Simulation summary

orthorhombic ClDyS (No. 59) (temperature: 300) was studied in r2SCAN+rVV10, where its lattice thermal conductivity along the most conductive direction at 300 K (dispersion-corrected r2SCAN) equals 6.9 W/m-K, its directionally averaged lattice thermal conductivity κ_l at 300 K for a monoisotopic composition (Peierls–Boltzmann equation, r2SCAN) equals 4.72 W/m-K, its 4ph scattering rate Γ_4ph normalised by the total rate for heat-carrying modes at 300 K (BTE with r2SCAN force constants) equals 21 % and its κ-weighted median phonon MFP (r2SCAN, BTE, 300 K) equals 25.0 nm. NdCdOBr3 (P-3m1) (temperature: 300) was studied in r2SCAN+rVV10, where its lattice thermal conductivity along the most conductive direction at 300 K (dispersion-corrected r2SCAN) equals 4.8 W/m-K, its directionally averaged lattice thermal conductivity κ_l at 300 K for a monoisotopic composition (Peierls–Boltzmann equation, r2SCAN) equals 3.34 W/m-K, its 4ph scattering rate Γ_4ph normalised by the total rate for heat-carrying modes at 300 K (BTE with r2SCAN force constants) equals 11 % and its κ-weighted median phonon MFP (r2SCAN, BTE, 300 K) equals 32.3 nm.